Simulation summary

Compound & Case & Functional & Remark & Core-level Hf 4f7/2 binding-energy shift (relative to the substrate's own line) [eV] & Initial-state part of the Hf 4f7/2 shift (relative to the substrate's own line) [eV] & Final-state (screening) part of the Hf 4f7/2 shift (relative to the substrate's own line) [eV] \\
\hline
fluorinated monoclinic HfO2(-111), with 18.3 F per nm² & surface Hf atom (bonded to 3 O and 4 F, and to O of the adsorbate; 2.2 Å below the adsorbate-free surface's top heavy atom) beside intact adsorbed O3, coverage 0.76 per nm² & r2SCAN ΔSCF on r2SCAN+rVV10 geometries & its lab check passed, but had no case like this; the surface is metastable, as it has a lower form; less sure for a transition metal in a compound & 1.07 & 0.81 & 0.26 \\